First-principles data

| Crystal | Space group | Functional | Formation energy [eV/atom] |
|---|---|---|---|
| ScMgAlC2 | P3m1, #156 | DFT-r2SCAN | -0.29 |